DFT results

Ag2CdGeSSe3 (Aem2) by PET-OMAD-S (machine-learned potential) => bulk modulus 56 GPa
ZrFeCoIn (F-43m) by PBEsol => bulk modulus 176 GPa
NaLuTe2 (R-3m) by PBEsol => bulk modulus 33 GPa
Sn2Cd3SeTe4 (Cm) by PET-MAD-S 1.6 (machine-learned potential) => bulk modulus 26 GPa
Rh7Ag (Fm-3m) by PET-OMat-S (machine-learned potential) => bulk modulus 211 GPa
PdSi (C2/m), on the lattice of NiSi by r²SCAN => bulk modulus 455 GPa
MgPd4Zn2Ga (Cmmm) by PET-OMat-S (machine-learned potential) => bulk modulus 127 GPa
Mn3FeCo4 (I4/mmm) by PBEsol (remark: doubtful) => bulk modulus 219 GPa
Heusler MnRh2Si by PBEsol => bulk modulus 238 GPa
Li3AuZn (C2/c) by PET-OMat-S (machine-learned potential) => bulk modulus 39 GPa
Co3Au7 (C2/m) by MACE-MPA-0 (machine-learned potential) => bulk modulus 133 GPa
V5Pb (Cmmm) by r²SCAN => bulk modulus 170 GPa
BaZrTi2O7 (C2) by rigid-ion Morse (force field) => bulk modulus 96 GPa
AgVF6 (R-3) by PET-MAD-S 1.6+D3(BJ) (machine-learned potential) => bulk modulus 24 GPa
Ti3WRu3Co (P4mm) by PBEsol => bulk modulus 234 GPa
Ca2MgAsN (P4/mmm) by PBEsol => bulk modulus 72 GPa
Sc3Ni4Zn2 (C2/m) by PBEsol => bulk modulus 120 GPa
In3AlNAs3 (P3m1) by MACE-MPA-0 (machine-learned potential) => bulk modulus 67 GPa
PrPtPdGa (P63mc) by PET-OMat-S (machine-learned potential) => bulk modulus 95 GPa
Zr2Ta5 (I4/mmm) by MACE-MPA-0 (machine-learned potential) => bulk modulus 137 GPa
MnRu2Li (Fm-3m) by PBEsol (remark: not the ground state) => bulk modulus 210 GPa
CaCuAs (I41md) by MACE-MPA-0 (machine-learned potential) => bulk modulus 64 GPa
Pd2AuCuSn4 (P-3m1), in the Co2AuCuSn4 lattice by r²SCAN => bulk modulus 171 GPa
Rb2KAg3Sb2 (R-3m) by PBEsol => bulk modulus 20 GPa